[rev-vdW-DF2] beta-GaS in P6₃/mmc, #194, phosphorus at the sulfur position, substitution level 1/16 (remark: doubtful: the moment doesn't fit the electron count, so bands are partly filled on this k-mesh): cell spin magnetic moment = 0.556 μ_B, largest local spin magnetic moment μ_spin = 0.068 μ_B
[r²SCAN] WMo₃Pt₂Ag₂ in Pm, #6 (remark: doubtful: it includes the strain energy of another functional's geometry): formation energy per atom = 0.24 eV/atom
[rev-vdW-DF2] 2H-MoTe₂, isolated sheet, 1-layer-thick film (remark: doubtful): hole effective mass (harmonic mean over directions) = 0.704 m_0
[LDA] ZrCl₄ in P1̄, #2, sulfur at the chlorine position (2-fold site), substitution level 1/24: cell spin magnetic moment = 1 μ_B, largest local spin magnetic moment μ_spin = 0.401 μ_B
[TPSS] Hf₇TiC₄N₄ in Pmm2, #25, molybdenum at the hafnium position (site 5 of 5), substitution level 1/14: density of states N(E) averaged over approximately E_F ± 0.4 eV = 0.254 states/eV per atom
[SevenNet-l3i5 (machine-learned potential)] ScInAl₂O₆ in Imm2, #44: highest phonon frequency at q = 0 for the cell used in the calculation = 712.2 cm⁻¹
[MACE-MPA-0 (machine-learned potential)] TiTa₃NbC₅ in R3m, #160: B_0 = 341 GPa
[PBE+D3(BJ)] Ruddlesden-Popper Rb₂CdCl₄, (100) surface plane, 13.0-Å-thick slab: ionization energy = 6.20 eV
[rev-vdW-DF2] TaWTe4 in P-6m2, neutral Te vacancy (next to 3 Ta), 24-atom cell, from the pure elements: E_f = 2.37 eV
[SCAN] HfZrTi₂O₈ in Pm, #6, antimony at the titanium position (site 2 of 2), substitution level 1/4: cell spin magnetic moment = 1 μ_B, largest local spin magnetic moment μ_spin = 0.240 μ_B
[PBEsol] Li₅NCl₂ in R3̄m, #166: volume = 13.3 Å3/atom
[MACE-MPA-0 (machine-learned potential)] InSn in P4/mmm, #123, (110) surface plane, 9.4-Å-thick slab: E_surf = 0.34 J/m^2
[PBE] LaCuOTe in P4/nmm, #129, neutral copper vacancy, relative to the pure elements, supercell of 32 atoms: E_f = -0.09 eV
[r²SCAN] Ti₃CN₂ in P3̄m1, #164, neutral carbon vacancy, supercell of 24 atoms: density of states N(E) averaged over approximately E_F ± 0.4 eV = 0.375 states/eV per atom
[PBEsol] Cd₅Se₂Te₃ in Cm, #8: unit cell dimension a = 14.84 Å, b = 4.486 Å, lattice parameter c = 10.96 Å
[optB88-vdW] AuGaTe₂ in P3m1, #156, (112̄0) surface plane, 6.6-Å-thick slab: ionization energy = 5.19 eV
[optB86b-vdW] Ca₃ZnCu₂O₆ in P2/m, #10, neutral interstitial hydrogen atom, supercell of 24 atoms (remark: doubtful): density of states N(E) averaged over approximately E_F ± 0.4 eV = 0.161 states/eV per atom
[r²SCAN] NbWSi₄ in Cmmm, #65, (100) surface plane, 9.1-Å-thick slab: work function = 4.14 eV
[SevenNet-0 (machine-learned potential)] AlAs: formation energy per atom = -0.50 eV/atom; vs measured: formation enthalpy -27 kcal/mol
[PBE] InAlN₂ in P3m1, #156, (112̄0) surface plane, 6.6-Å-thick slab: EA = 4.37 eV
[SevenNet-l3i5 (machine-learned potential)] Al4PAs3 in Amm2: B_0 = 72 GPa
[PBE] GeSi2N4 in Cc, Ga substituting for Ge, 1 in 4: calculated largest gap near E_F = 3.292 eV, calculated energy gap between occupied and unoccupied states = 0.000 eV
[revTPSS] In₃PAs₂ in I4̄m2, #119 (remark: doubtful: it includes the strain energy of another functional's geometry): formation energy per atom = -0.16 eV/atom
[PET-OMat-S (machine-learned potential)] MgCo₆Si₆ in P6/mmm, #191: formation energy per atom = -0.45 eV/atom